Computed values

| crystal | symmetry | system | functional | result |
|---|---|---|---|---|
| LaPtInGa2 | P4/nmm | neutral Pt-on-La antisite, 30-atom cell | DFT-r2SCAN | electronic DOS in a window of about ±0.4 eV centered on the Fermi energy 0.424 states/eV per atom |
| NaFeF₃(100) slab | Pnma | 8.5 Å thin film | DFT-HSE06 | calculated energy gap 3.23 eV |